Calculated properties

compound	space group	case	method	remark	result	observed
BaCa2Au2	No. 36	-	r2SCAN	-	cell length a 4.391 Å; cell parameter along the b axis 14.82 Å; c-axis length 9.747 Å	-
Au2Cu2Sn	I4mm	Pd substituting for Au (10-fold site), 1 in 10	r2SCAN	-	cell length a 3.381 Å; c-axis length 14.26 Å; average bond length at the dopant site (10 nearest neighbors) 2.707 Å; relative change in mean atomic volume -0.939 %	-
Rh4Ni	No. 12	-	PBEsol	-	cell length a 4.597 Å; cell parameter along the b axis 2.651 Å; c-axis length 10.76 Å; theoretical density 12.03 g/cc; average nearest-neighbor distance 2.592 Å; mean separation ⟨d⟩ between nickel and its 12 closest neighbors 2.603 Å	-
ZnGeSn2O6	R3	In substituting for Ge, 1 in 4	r2SCAN	-	cell length a 5.422 Å; c-axis length 14.30 Å; average bond length at the dopant site (6 nearest neighbors) 2.207 Å; relative change in mean atomic volume 1.531 %	-
Ca7CuPt2O12	No. 5	H incorporated on the O sublattice (HO) (site 3 of 6), 1 out of 24	r2SCAN	-	cell length a 9.208 Å; cell parameter along the b axis 9.263 Å; c-axis length 6.490 Å; mean dopant–nearest-neighbour distance 1.589 Å; relative change in mean atomic volume 0.220 %	-
Ag14SnGe	Amm2	-	r2SCAN	-	cell length a 9.481 Å; cell parameter along the b axis 5.966 Å; c-axis length 10.06 Å	-
Zr4O	No. 221	-	r2SCAN	-	cell length a 4.553 Å	-
CuAsO4	No. 15	-	HSE06	-	cell length a 7.634 Å; cell parameter along the b axis 6.044 Å; c-axis length 7.286 Å	-
Co4Si5	P21/m	Ir substituting for Co (site 2 of 4), 1 in 16	r2SCAN	-	cell length a 5.559 Å; cell parameter along the b axis 3.390 Å; c-axis length 11.66 Å; average bond length at the dopant site (7 nearest neighbors) 2.448 Å; relative change in mean atomic volume 1.325 %	-
Hf3Sn2S3Se7	No. 156	Cl incorporated on the S sublattice (ClS) (site 2 of 3), 1 out of 9	r2SCAN+D3(BJ)	-	cell length a 3.740 Å; c-axis length 30.74 Å; average bond length at the dopant site (3 nearest neighbors) 2.725 Å; relative change in mean atomic volume 0.005 %	-
body-centered cubic Na	-	Zr at a substitutional site (ZrNa), 1 out of 32	r2SCAN	-	cell length a 4.183 Å; average bond length at the dopant site (8 nearest neighbors) 3.531 Å; relative change in mean atomic volume -3.058 %	-
BaAu2Ga2	No. 139	-	r2SCAN	-	cell length a 4.579 Å; c-axis length 11.07 Å; theoretical density 9.599 g/cc; average nearest-neighbor distance 2.815 Å; min. internuclear distance 2.629 Å	-
Sc4N2Te3	Pnma	Cl substituting for Te (4-fold site), 1 in 12	r2SCAN	-	cell length a 6.806 Å; cell parameter along the b axis 11.18 Å; c-axis length 10.56 Å; average bond length at the dopant site (4 nearest neighbors) 2.854 Å; relative change in mean atomic volume -1.536 %	-
SrScAgSeTe2	Cmcm	-	r2SCAN	-	cell length a 4.299 Å; cell parameter along the b axis 14.35 Å; c-axis length 10.69 Å	-
NdNi2Ge2	No. 139	-	PBEsol	-	cell length a 4.051 Å; c-axis length 9.888 Å; theoretical density 8.327 g/cc; average nearest-neighbor distance 2.503 Å; min. internuclear distance 2.343 Å	a = 4.115, c = 9.842 Å (CeAl2Ga2 type)
Cd2SnBr6	No. 12	In incorporated on the Cd sublattice (InCd), 1 out of 8	r2SCAN+D3(BJ)	-	cell length a 17.27 Å; cell parameter along the b axis 4.096 Å; c-axis length 8.023 Å; average bond length at the dopant site (6 nearest neighbors) 2.919 Å; relative change in mean atomic volume 0.828 %	-
NbW4Mo	No. 35	-	r2SCAN	-	cell length a 3.179 Å; cell parameter along the b axis 4.503 Å; c-axis length 13.54 Å; theoretical density 15.84 g/cc; average nearest-neighbor distance 2.732 Å; min. internuclear distance 2.719 Å	-
PtCuAl6	No. 47	-	r2SCAN	doubtful: the k-mesh, or the interpolation on it, may be too coarse	cell length a 2.777 Å; cell parameter along the b axis 5.621 Å	-
cubic perovskite RbMnCl3	-	-	PBEsol	-	cell length a 4.951 Å	a = 5.058 Å (cubic perovskite, high-pressure phase quenched to ambient conditions)
CsMo3S3	No. 176	-	PBEsol	-	cell length a 9.234 Å; c-axis length 4.406 Å	a = 9.26, c = 4.425 Å (Tl2Mo6Se6 type, single crystal, X-ray diffraction)
Ti8C3N2	C2/m	-	r2SCAN	-	cell length a 10.48 Å; cell parameter along the b axis 6.057 Å; c-axis length 5.248 Å	-
Hf2TiSi2	No. 127	-	r2SCAN	-	cell length a 6.800 Å; c-axis length 3.700 Å	-
Heusler HfCo2Sn	Fm-3m	Pd substituting for Co, 1 in 16	PBEsol	-	cell length a 6.196 Å; average bond length at the dopant site (8 nearest neighbors) 2.728 Å; relative change in mean atomic volume 1.167 %	-
ScRhGa5	P4/mmm	-	r2SCAN	-	cell length a 4.207 Å; c-axis length 6.639 Å	-
WTi2C2Si	No. 194	Sb incorporated on the Si sublattice (SbSi), 1 out of 8	r2SCAN	-	cell length a 3.093 Å; c-axis length 17.57 Å; average bond length at the dopant site (6 nearest neighbors) 2.766 Å; relative change in mean atomic volume 1.272 %	-
LiH2AsOF6	No. 74	Ag incorporated on the Li sublattice (AgLi), 1 out of 4	HSE06	-	cell length a 7.759 Å; cell parameter along the b axis 10.76 Å; c-axis length 6.431 Å; average bond length at the dopant site (6 nearest neighbors) 2.494 Å; relative change in mean atomic volume 6.065 %	-
Ti4Co	No. 87	-	r2SCAN	-	cell length a 7.078 Å; c-axis length 3.053 Å	-
MoAl5	No. 182	Cd incorporated on the Mo sublattice (CdMo), 1 out of 6	r2SCAN	-	cell length a 4.888 Å; c-axis length 8.965 Å; average bond length at the dopant site (12 nearest neighbors) 2.868 Å; relative change in mean atomic volume 2.144 %	-
Pt5SnSb	No. 123	Si incorporated on the Sb sublattice (SiSb), 1 out of 4	r2SCAN	-	cell length a 4.023 Å; c-axis length 7.444 Å; average bond length at the dopant site (8 nearest neighbors) 2.520 Å; relative change in mean atomic volume -2.167 %	-
Hf3SnSe6Te2	-	As incorporated on the Te sublattice (AsTe) (next to 3 Hf) in a sheet, 1 out of 6	r2SCAN	-	cell length a 3.810 Å; cell parameter along the b axis 13.40 Å; vertical distance between the top and bottom atoms 3.535 Å; average bond length at the dopant site (3 nearest neighbors) 2.620 Å; change in the in-plane area per atom -0.966 %	-
La2InGe2	No. 127	Ga incorporated on the In sublattice (GaIn), 1 out of 6	r2SCAN	-	cell length a 7.684 Å; c-axis length 4.455 Å; average bond length at the dopant site (4 nearest neighbors) 3.064 Å; relative change in mean atomic volume -0.678 %	-
NaCuZrS3	No. 63	Cd incorporated on the Cu sublattice (CdCu), 1 out of 6	r2SCAN	-	cell length a 3.711 Å; cell parameter along the b axis 13.07 Å; c-axis length 9.899 Å; average bond length at the dopant site (4 nearest neighbors) 2.453 Å; relative change in mean atomic volume 2.173 %	-